Computed values

the aqueous equilibrium [Ge(OH)5]⁻ + HF ⇌ [GeF(OH)4]⁻ + H2O was studied in ωB97M-V/SMD//B3LYP-D4 with 12 explicit outer waters (remark: not checked against measurements, and ωB97M-V/SMD's mean absolute error on binding constants is 1.8 log units), where its log Keq at 25 °C equals 5.8 and its standard molar Gibbs energy of reaction at 25 °C equals -33.3 kJ/mol.

Within r2SCAN-D4/SMD//B3LYP-D4 with no outer waters, the aqueous equilibrium [RuOF3(OH)(H2O)] + HF ⇌ [RuOF4(H2O)] + H2O (remark: not checked against measurements, and ωB97M-V/SMD's mean absolute error on binding constants is 8.1 log units) is found to have a log Keq at 25 °C of -2.2.

Within r2SCAN-D4/SMD//B3LYP-D4 with 12 explicit outer waters, the aqueous equilibrium [VO(OH)3] + Cl⁻ + H2O + H⁺ ⇌ [VO2Cl(H2O)3] (remark: not checked against measurements, and ωB97M-V/SMD's mean absolute error on binding constants is 1.8 log units) is found to have a log Keq at 25 °C of -6.8.

the aqueous equilibrium [Sb(HO2)2(OH)4]⁻ + H2O2 ⇌ [Sb(HO2)3(OH)3]⁻ + H2O (ligand, in any protonation state: peroxide) was studied in ωB97M-V/SMD//B3LYP-D4 with 12 explicit outer waters plus a DLPNO-CCSD(T) correction found without them (remark: not checked against measurements, and ωB97M-V/SMD's mean absolute error on binding constants is 1.8 log units), where its log Keq at 25 °C equals -1.0.

the aqueous equilibrium [Sb(OH)3] + H3PO4 + H2O ⇌ [Sb(H2PO4)(OH)2(H2O)2] (ligand, in any protonation state: phosphate) was studied in LC-ωPBE-D3(BJ)/SMD//B3LYP-D4 with no outer waters (remark: not checked against measurements, and ωB97M-V/SMD's mean absolute error on binding constants is 8.1 log units), where its log Keq at 25 °C equals 1.2.

Within r2SCAN-D4/SMD//B3LYP-D4 with 12 explicit outer waters, the complexation reaction [WO2F2(H2O)2] + HF ⇌ [WOF3(OH)(H2O)] + H2O in aqueous medium (remark: not checked against measurements, and ωB97M-V/SMD's mean absolute error on binding constants is 1.8 log units) is found to have a log Keq at 25 °C of -0.5.

the equilibrium in water between reactants [CrO2(O2)(OH)]⁻ + H2O2 and products [CrO(O2)2(OH)]⁻ + H2O (ligand, in any protonation state: peroxide) was studied in ωB97M-V/SMD//B3LYP-D4 with no outer waters (remark: not checked against measurements, and ωB97M-V/SMD's mean absolute error on binding constants is 8.1 log units), where its log Keq at 25 °C equals 2.7 and its standard molar Gibbs energy of reaction at 25 °C equals -15.5 kJ/mol.

the equilibrium in water between reactants [Ge(OH)5]⁻ + H4SiO4 and products [Ge(H3SiO4)(OH)4]⁻ + H2O (ligand, in any protonation state: silicate) was studied in ωB97M-V/C-PCM//B3LYP-D4 with no outer waters (remark: not checked against measurements, and ωB97M-V/SMD's mean absolute error on binding constants is 8.1 log units), where its log Keq at 25 °C equals 4.6.

Within ωB97M-V/C-PCM//B3LYP-D4 with no outer waters, the complexation reaction [Ta(C6H4O2)(OH)3(H2O)] + C6H6O2 ⇌ [Ta(C6H4O2)2(OH)(H2O)2] + H2O in aqueous medium (ligand, in any protonation state: catecholate) (remark: not checked against measurements, and ωB97M-V/SMD's mean absolute error on binding constants is 8.1 log units) is found to have a log Keq at 25 °C of -1.7.

Within ωB97M-V/SMD//B3LYP-D4 with 12 explicit outer waters plus a DLPNO-CCSD(T) correction found without them, the formation of [NbOCl(OH)2(H2O)2] and H2O from [NbO(OH)3(H2O)2], Cl⁻ and H⁺ in aqueous solution (remark: not checked against measurements, and ωB97M-V/SMD's mean absolute error on binding constants is 1.8 log units) is found to have a log Keq at 25 °C of 1.3.

the aqueous equilibrium [SiO(OH)3]⁻ + C2H5NO2 ⇌ [Si(C2H4NO2)(OH)4]⁻ (ligand, in any protonation state: glycinate) was studied in r2SCAN-D4/SMD//B3LYP-D4 with no outer waters (remark: not checked against measurements, and ωB97M-V/SMD's mean absolute error on binding constants is 8.1 log units), where its log Keq at 25 °C equals -0.9.

Within PBE0-D3(BJ)/SMD//B3LYP-D4 with no outer waters, the reaction of aqueous WO(C2O4)(OH)2(H2O) with C2H2O4 to form WO2(C2HO4)(C2H2O4)(OH)(H2O) (ligand, in any protonation state: oxalate) (remark: not checked against measurements, and ωB97M-V/SMD's mean absolute error on binding constants is 8.1 log units) is found to have a log Keq at 25 °C of -6.9.

the reaction of aqueous RuO2F2(H2O) with HF to form RuOF3(OH)(H2O) was studied in PBE0-D3(BJ)/SMD//B3LYP-D4 with no outer waters (remark: not checked against measurements, and ωB97M-V/SMD's mean absolute error on binding constants is 8.1 log units), where its log Keq at 25 °C equals -9.2.

Within r2SCAN-D4/SMD//B3LYP-D4 with no outer waters, the aqueous equilibrium [Ge(OH)5]⁻ + C2H4O2 ⇌ [Ge(C2H3O2)(OH)4]⁻ + H2O (ligand, in any protonation state: acetate) (remark: not checked against measurements, and ωB97M-V/SMD's mean absolute error on binding constants is 8.1 log units) is found to have a log Keq at 25 °C of 5.1.

the reaction of [Ti(OH)4(H2O)2] with C4H4O4 in water to give [TiO(C4H2O4)(H2O)3] and 2 H2O (ligand, in any protonation state: maleate) was studied in ωB97M-V/SMD//B3LYP-D4 with no outer waters (remark: not checked against measurements, and ωB97M-V/SMD's mean absolute error on binding constants is 8.1 log units), where its log Keq at 25 °C equals 7.1 and its standard molar Gibbs energy of reaction at 25 °C equals -40.4 kJ/mol.

the aqueous equilibrium [Ge(OH)6]²⁻ + C6H8O7 ⇌ [Ge(C6H4O7)(OH)2(H2O)]²⁻ + 3 H2O (ligand, in any protonation state: citrate) was studied in PBE0-D3(BJ)/SMD//B3LYP-D4 with 12 explicit outer waters (remark: not checked against measurements, and ωB97M-V/SMD's mean absolute error on binding constants is 1.8 log units), where its log Keq at 25 °C equals 18.1.

Within DLPNO-CCSD(T)/CBS//B3LYP-D4 plus ωB97M-V/SMD solvation with no outer waters and a literature proton hydration energy, the aqueous equilibrium [Hf(OH)4(H2O)2] + HCO3⁻ + H⁺ ⇌ [Hf(CO3)(OH)2(H2O)3] + H2O (ligand, in any protonation state: carbonate) (remark: not checked against measurements, and ωB97M-V/SMD's mean absolute error on binding constants is 8.1 log units) is found to have a log Keq at 25 °C of 12.5.

Within ωB97M-V/SMD//B3LYP-D4 with 12 explicit outer waters, the aqueous equilibrium [SiF(OH)3] + HF ⇌ [SiF2(OH)2(H2O)] (remark: not checked against measurements, and ωB97M-V/SMD's mean absolute error on binding constants is 1.8 log units) is found to have a log Keq at 25 °C of 0.4 and a standard molar Gibbs energy of reaction at 25 °C of -2.0 kJ/mol.

the complexation reaction [Si(OH)4] + C2H4O3 ⇌ [Si(C2H2O3)(OH)2(H2O)] + H2O in aqueous medium (ligand, in any protonation state: glycolate) was studied in ωB97M-V/SMD//B3LYP-D4 with 12 explicit outer waters plus a DLPNO-CCSD(T) correction found without them (remark: not checked against measurements, and ωB97M-V/SMD's mean absolute error on binding constants is 1.8 log units), where its log Keq at 25 °C equals -0.3.

Within r2SCAN-D4/SMD//B3LYP-D4 with 12 explicit outer waters, the aqueous equilibrium [SiO2(OH)2]²⁻ + C6H6O ⇌ [SiO2(C6H5O)(OH)]²⁻ + H2O (ligand, in any protonation state: phenolate) (remark: not checked against measurements, and ωB97M-V/SMD's mean absolute error on binding constants is 1.8 log units) is found to have a log Keq at 25 °C of -3.1.

aqueous complex formation ([HfF(OH)(H2O)5]^2+ + HF = [HfF2(H2O)6]^2+) was studied in ωB97M-V/SMD//B3LYP-D4 with no outer waters (remark: not checked against measurements, and ωB97M-V/SMD's mean absolute error on binding constants is 8.1 log units), where its log Keq at 25 °C equals 8.8 and its standard molar Gibbs energy of reaction at 25 °C equals -50.1 kJ/mol.

Within PBE0-D3(BJ)/SMD//B3LYP-D4 with no outer waters and a literature proton hydration energy, the formation of [ZrCl2(OH)2(H2O)2] and H2O from [ZrCl(OH)3(H2O)2], Cl⁻ and H⁺ in aqueous solution (remark: not checked against measurements, and ωB97M-V/SMD's mean absolute error on binding constants is 8.1 log units) is found to have a log Keq at 25 °C of 9.5.

Within LC-ωPBE-D3(BJ)/SMD//B3LYP-D4 with no outer waters, the reaction of aqueous Sb(OH)3 with H4SiO4 to form Sb(H3SiO4)(OH)2(H2O) (ligand, in any protonation state: silicate) (remark: not checked against measurements, and ωB97M-V/SMD's mean absolute error on binding constants is 8.1 log units) is found to have a log Keq at 25 °C of -1.7.

Within ωB97M-V/SMD//B3LYP-D4 with no outer waters, the complexation reaction [Hf(OH)4(H2O)2] + C3H4O4 ⇌ [Hf(C3H2O4)(OH)2(H2O)3] + H2O in aqueous medium (ligand, in any protonation state: malonate) (remark: not checked against measurements, and ωB97M-V/SMD's mean absolute error on binding constants is 8.1 log units) is found to have a log Keq at 25 °C of 9.3 and a standard molar Gibbs energy of reaction at 25 °C of -52.8 kJ/mol.